DFT results

Crystal; Space group; Functional; Ni orbital moment for magnetization along the c axis [μB]; Rh orbital moment for magnetization along the c axis [μB]
NiRh4Pt3; I4/mmm; r2SCAN + spin-orbit coupling; 0.039; 0.051